First-principles data

Within PBEsol + Landauer transport, Ru at the Σ27 (115)[1-10] symmetric tilt grain boundary in fcc Cu (substituting for Cu, 1.0 solute atoms per nm²) (remark: the same calculation in r2SCAN missed its lab check on pure metals' clean boundaries; may depend on the cell's size; may not be converged; the boundary changed form in its last relaxation) is found to have a segregation-induced change in GB specific resistance of 0.147 fΩ m², an area-specific resistance of 0.269 fΩ m², an average electron reflection coefficient of 23.3 % and a G/A (Landauer) of 0.8683 ×10¹⁵ S/m². the Mg-doped (101̄3)[12̄10] symmetric tilt grain boundary in hcp Ru (substituting for Ru, 1.5 solute atoms per nm²) was studied in r²SCAN + Landauer transport (remark: this method missed its lab check on pure metals' clean boundaries; may not be converged), where its segregation-induced change in GB specific resistance equals 0.115 fΩ m², its area-specific resistance equals 0.434 fΩ m², its average electron reflection coefficient equals 43.3 % and its G/A (Landauer) equals 0.9987 ×10¹⁵ S/m².